r2SCAN meta-GGA gives Ru2Al3 (I4/mmm) (Os2Al3-type structure, in shear on (010) along [100], other stresses relaxed) (remark: past the first instability in r2SCAN) a lowest phonon frequency (over a small supercell's wavevectors without the translations, negative if imaginary, at 24.5% shear strain) of -1.71 THz and a lowest phonon frequency (over a small supercell's wavevectors without the translations, negative if imaginary, at 28% shear strain) of -3.12 THz. r2SCAN meta-GGA gives an O atom (bonded to 1 Ga and 3 Zn at 1.88 to 2.12 Å) in amorphous ternary oxide containing gallium and zinc in a mole ratio of 1 to 5 (defect-free, quenched sample 3) (remark: such values missed their lab check; a learned potential made the glass; the sign means little, as η is near 1) a quadrupole coupling C_Q of ¹⁷O of 2.53 MHz and a field-gradient asymmetry η of 0.96. B2GP-PLYP-D3(BJ)//ωB97X-D3(BJ) gives gaseous Fe(chd)(CO)3 (name: tricarbonyl(1,3-cyclohexadiene)iron) (remark: not checked against measurements; the double hybrid and the other functionals disagree) a vertical ionization energy of 8.75 eV and an adiabatic ionization energy of 8.31 eV. HSE06-D3(BJ)//r²SCAN+rVV10 predicts that the reaction O-H* + O-TaCl4* → (O)2TaCl3* + HCl (later ligand exchange; following O-H* + TaCl5 → O-TaCl4* + HCl; the grafted Ta is bonded to one O and one OH of the surface) on amorphous InGaZnO4 with 6.9 OH per nm² (1.16 nm² cell) (remark: r2SCAN+rVV10 missed its lab check on barriers; a lower path may exist; one patch of a glass that a learned potential made) has an activation barrier of 0.81 eV, a reverse barrier (from the adsorbed products) of 0.17 eV and an overall barrier (largest rise from any state to a later one, desorption included) of 0.88 eV. r²SCAN molecular dynamics predicts that the recoil ejection of HfF2 from the surface of (-111) surface of monoclinic HfO2, originally clean, then F-substituted (O replaced by 2 F, 0.8 per nm²) (kick along the outward normal to the group HfF2 as a whole with ligands that it shared with its neighbours, which has 5 Hf-O and 3 F-Hf bonds to the surface and whose Hf lies 1.23 Å below the highest atom, 1.31 nm² cell at 0 K, one trajectory after a recoil of 21.24 eV) has a gain in potential energy (at 13.52 fs) of 2.75 eV, a gain in potential energy (at 26.99 fs) of 5.57 eV, a gain in potential energy (at 41.92 fs) of 7.65 eV, a gain in potential energy (at 57.28 fs) of 9.99 eV, a gain in potential energy (at 76 fs) of 11.18 eV and a gain in potential energy (at 100.72 fs) of 11.73 eV. r2SCAN meta-GGA gives a Ge dangling bond (backed by three O) near the interface of GeO2 on Ge(111) (5.9 Å into the amorphous GeO2 from interface 2) (remark: one site in one model; its depth differs with its charge; the same calculation in HSE06 missed its lab check) an effective correlation energy U (charge 0) of 0.09 eV. G0W0@ωB97X-D3(BJ)//ωB97X-D3(BJ) gives gaseous SnH2Ph (name: dihydrido(phenyl)tin) (remark: not checked against measurements) a binding energy of occupied level 13 (counted from the highest, with levels of like energy grouped) of 15.4 eV, a binding energy of occupied level 14 (counted from the highest, with levels of like energy grouped) of 15.8 eV, a binding energy of occupied level 15 (counted from the highest, with levels of like energy grouped) of 16.2 eV, a binding energy of occupied level 16 (counted from the highest, with levels of like energy grouped) of 17.4 eV, a binding energy of occupied level 17 (counted from the highest, with levels of like energy grouped) of 19.5 eV and a binding energy of occupied level 18 (counted from the highest, with levels of like energy grouped) of 23.5 eV. rev-vdW-DF2 gives a parallel bilayer of H-WTe2 on GaS in AbbA AbA stacking (sites lettered from the bottom, anions in capitals, strained to a common lattice) (remark: not checked against measurements) an electrostatic potential step (vacuum above minus below) of 4.2 mV.